Simulation summary

According to DFT (PBEsol), osmium palladium arsenide (OsPdAs) (F-43m) has a bulk modulus of 221 GPa.
According to SevenNet-l3i5 (machine-learned potential), the Sr-Ca-Ni-Ga compound SrCaNiGa (R3m) has a bulk modulus of 13 GPa.
According to MACE-MPA-0 (machine-learned potential), Ba4BiTeSBr (I-4m2) has a bulk modulus of 28 GPa.
At the MACE-MPA-0 (machine-learned potential) level, SrCu3S3O (Pm) shows a bulk modulus of 51 GPa.
At the PET-OMat-S (machine-learned potential) level, the Ta-Zn-Pd compound Ta4ZnPd5 (Cmmm) shows a bulk modulus of 173 GPa.
According to DFT (PBEsol), La2Rh3Pt (R-3m) has a bulk modulus of 158 GPa.
At the PET-MAD-S 1.6 (machine-learned potential) level, GeSi2C2Sn (P3m1) shows a bulk modulus of 125 GPa.
At the DFT (PBEsol) level, Al3In2P4Sb (P1) shows a bulk modulus of 71 GPa.
At the PET-MAD-S 1.6 (machine-learned potential) level, scandium phosphide (Sc2P) (P4/nmm) shows a bulk modulus of 98 GPa.
At the PET-OMAD-S (machine-learned potential) level, magnesium lead sulfide (MgPb4S5) (Immm) shows a bulk modulus of 55 GPa.
According to DFT (PBEsol), the Al-Mo compound AlMo5 (Cmmm) has a bulk modulus of 239 GPa.
According to DFT (PBEsol), ordered MgS0.2Te0.8 (I-4m2) has a bulk modulus of 40 GPa.
At the DFT (PBEsol) level, silver lithium rhodium hydride (Ag2LiRhH6) (Fm-3m) shows a bulk modulus of 81 GPa.
According to DFT-LDA, Cd2SnPbPAs3 (P1) has a bulk modulus of 59 GPa.
According to DFT (PBEsol), Ba3P2O2Te6 (P-3m1) has a bulk modulus of 26 GPa.
According to DFT (PBEsol), the V-Ag-Ni compound V6AgNi (Pm-3) has a bulk modulus of 201 GPa.
According to DFT (PBEsol), Al3P2As (P3m1) has a bulk modulus of 82 GPa.
According to DFT (PBEsol), the Fe-Pd-Al compound FePd2Al3 (P-3m1) (remark: not the ground state) has a bulk modulus of 161 GPa.
At the DFT (PBEsol) level, calcium zirconium sulfide (Ca6ZrS8) (Fm-3m) shows a bulk modulus of 55 GPa.
At the DFT (PBEsol) level, the Ir-In compound Ir3In (I4/mmm) shows a bulk modulus of 282 GPa.
At the DFT (PBEsol) level, the Mg-Lu-Pd-Ag compound MgLuPdAg (F-43m) shows a bulk modulus of 92 GPa.
According to DFT (PBEsol), the Ta-Co-Ir compound Ta2CoIr3 (R-3m) has a bulk modulus of 313 GPa.
According to PET-OMat-S+D3(BJ) (machine-learned potential), AsSBr (P-1) (remark: doubtful: the cell is unstable against strain in DFT) has a bulk modulus of 21 GPa.
According to DFT (PBEsol), AlGa3S4Te2 (Cm) has a bulk modulus of 27 GPa.
According to DFT (PBEsol), SnGeSSe (R3m) (remark: doubtful: it relaxed to a cell whose proportions differ from the given one's by over 8%) has a bulk modulus of 50 GPa.
At the HSE06 hybrid DFT level, Li3BiS4 (I-42m) shows a bulk modulus of 30 GPa.
According to PET-OMat-S (machine-learned potential), RhCdAuZn3 (I4/mmm) has a bulk modulus of 97 GPa.
At the MACE-MPA-0 (machine-learned potential) level, cobalt chromium oxide (CoCrO3) (R-3) shows a bulk modulus of 162 GPa.
At the DFT (PBEsol) level, Ni2GeSi (Pmn21) shows a bulk modulus of 169 GPa.
At the r2SCAN meta-GGA level, indium orthoarsenate (Cmcm) shows a bulk modulus of 83 GPa.
At the SevenNet-0 (machine-learned potential) level, ZnCd2Al3Bi3S3 (Cm) shows a bulk modulus of 37 GPa.
At the GFN1-xTB (tight binding) level, Be4Se3O (P-43m) shows a bulk modulus of 94 GPa.